{"formula": "Ba2Zn2SiGe", "sg": "P-6m2", "xc": "GGA-PBEsol", "B_0 [GPa]": 47}
{"formula": "intermetallic V2CuAl", "sg": "P4/mmm", "xc": "PET-OMat-S (machine-learned potential)", "B_0 [GPa]": 151}
{"formula": "La2Ga2Te3Se", "sg": "Pm", "xc": "PET-OMat-S (machine-learned potential)", "B_0 [GPa]": 49}
{"formula": "platinum nickel palladium silicide (Pt4NiPd3Si4)", "sg": "I-42m", "xc": "GGA-PBEsol", "B_0 [GPa]": 217}